Computed values

compound & space group & system & method & result \\
\hline
SrIrSi & P4/nmm & (100) surface, 6.1 Å film & DFT-r2SCAN & theoretical band gap 0.0 eV \\
Mg$_{2}$Zn$_{3}$SSe$_{4}$ & R3m & $\mathrm{Va_{Se}}^{0}$ defect (next to 4 Mg), 40-atom cell & DFT-r2SCAN & mean outward shift of the defect site's first shell of neighbours -0.267 Å; largest shift of a host atom 0.292 Å \\
K$_{2}$Pt & Fm$\bar{3}$m & $\mathrm{Sr_{K}}$ defect, 1 in 16 & r²SCAN+D3(BJ)+SOC & substitution energy -0.9 eV \\
MnCu$_{4}$S$_{5}$ & I$\bar{4}$ & (100) facet, 12.1 Å film & DFT-PBEsol & surface energy 0.5 J/m² \\